Computed values

When orthorhombic LiN (Immm, orthorhombic) is calculated with r2SCAN meta-GGA, the density is 1.94 g/cm3, the energy above the lowest-energy combination of other phases is -42 meV per atom, the cohesive energy is 3.57 eV per atom and the electronic density of states at the Fermi level N(E_F) is 0.18 per eV per atom. When triclinic BiNiO(AsO₄) (P-1, triclinic) is calculated with r2SCAN+U, the density is 6.71 g/cm3 and the energy above the lowest-energy combination of other phases is -12 meV per atom. We ran r2SCAN meta-GGA on eta-Hf3N2 (R-3m) and found that its density is 13.54 g/cm3, its energy above the lowest-energy combination of other phases is -27 meV per atom, its cohesive energy is 7.40 eV per atom and its electronic density of states at the Fermi level N(E_F) is 0.24 per eV per atom. We ran r2SCAN meta-GGA on BaMg3GeN4 (Cm) and found that its density is 4.58 g/cm3, its energy above the lowest-energy combination of other phases is 17 meV per atom and its cohesive energy is 4.16 eV per atom.